Computed values

Ge4SnSTe4 in R-3m by DFT (r2SCAN) -> a-axis lattice constant 4.197 Å, cell length c 51.37 Å, crystal density 6.049 g/cm³, mean NN distance 2.937 Å, shortest Te–X distance (X in the first shell) 2.976 Å, longest center-to-vertex distance in the Te coordination polyhedron 3.132 Å